{"formula": "NaCl-type SrO", "case": "+0.75% uniaxial strain along [001]", "xc": "mBEEF", "ΔE vs. the undeformed cell [meV atom⁻¹]": 0.136, "σ (uniaxial, tension positive) [GPa]": 1.021}
{"formula": "rock-salt GaN", "case": "-1% biaxial strain in the (111) plane", "xc": "DFT (PBEsol)", "ΔE vs. the undeformed cell [meV atom⁻¹]": 3.476, "avg. in-plane stress (+ = tension) [GPa]": -6.027}
{"formula": "gamma-H₄NBr", "sg": "P4/nmm, #129", "case": "-0.75% uniaxial strain along [100]", "xc": "r²SCAN+D3(BJ)", "ΔE vs. the undeformed cell [meV atom⁻¹]": 0.048, "σ (uniaxial, tension positive) [GPa]": -0.193}
{"formula": "Mn₂AlB₂ MAB phase", "case": "+3% biaxial strain in the (001) plane", "xc": "MACE-MPA-0 (machine-learned potential)", "ΔE vs. the undeformed cell [meV atom⁻¹]": 20.21, "avg. in-plane stress (+ = tension) [GPa]": 11.37}
{"formula": "brownmillerite Sr₂In₂O₅", "sg": "Ima2, #46", "case": "+0.8% uniaxial strain along [100]", "xc": "SG4", "ΔE vs. the undeformed cell [meV atom⁻¹]": 0.233, "σ (uniaxial, tension positive) [GPa]": 0.807}
{"formula": "chalcopyrite ZnGeAs₂", "case": "+3.6% biaxial strain in the (001) plane", "xc": "Hartree-Fock", "ΔE vs. the undeformed cell [meV atom⁻¹]": 22.86, "avg. in-plane stress (+ = tension) [GPa]": 4.180}
{"formula": "LaIrZn", "sg": "P6̄m2, #187", "case": "+2.4% uniaxial strain along [1-100], other dimensions held", "xc": "PET-MAD-S 1.6 (machine-learned potential)", "ΔE vs. the undeformed cell [meV atom⁻¹]": 4.041, "σ (uniaxial, tension positive) [GPa]": 2.367}
{"formula": "Cd₂SiS₄", "sg": "I4̄2m, #121", "case": "+3% uniaxial strain along [100], other dimensions held", "xc": "DFT (r2SCAN)", "ΔE vs. the undeformed cell [meV atom⁻¹]": 3.654, "σ (uniaxial, tension positive) [GPa]": 1.567}